First-principles data

Ag1 Mn1 Zr2 (P4/mmm)
functional: r2SCAN
site moments (Zr): -0.51 μB
site moments (Mn): 3.62 μB

Cr1 Nb1 O6 V1 (P4_2nm)
functional: r2SCAN+U
site moments (Cr): 2.39 μB
site moments (Nb): 0.04 μB
site moments (V): 0.90 μB

C4H14CuK2N6O8 (P2_1/c)
functional: r2SCAN+rVV10
site moments (Cu): 0.65 μB

Ce3CBi (Pm-3m)
functional: r2SCAN
site moments (Ce): 0.86 μB
site moments (C): -0.11 μB
site moments (Bi): -0.04 μB